C5H11Cl2O3V (P-1) was studied in r²SCAN+rVV10 shifted to the HSE06 gap, where its refractive index at 589 nm (at 11° from a) equals 1.75, its refractive index at 589 nm (at 36° from c) equals 1.84 and its refractive index at 589 nm (at 26° from b) equals 1.87.
As1 Ca2 Pd6 (R-3m) was studied in r²SCAN, where its nearest neighbours (Pd–As) equals 2.42 Å and its nearest neighbours (Ca–Pd) equals 2.96 Å.
Y10OsAl3 (P63/mmc) was studied in r²SCAN, where its electrons per atom (filled shells, Y 4d) equals 2.0, its band centre from the Fermi level (filled shells, Y 4d) equals -1.37 eV, its electrons per atom (filled shells, Os 5d) equals 7.2, its band centre from the Fermi level (filled shells, Os 5d) equals -2.30 eV, its electrons per atom (filled shells, Al 3p) equals 2.4 and its band centre from the Fermi level (filled shells, Al 3p) equals -1.86 eV.
Cs2 O7 Pu2 Sr1 (Aem2) was studied in r²SCAN+U, where its quadrupole coupling size (Sr) equals 38.2 MHz and its highest NQR line (Sr) equals 6.33 MHz.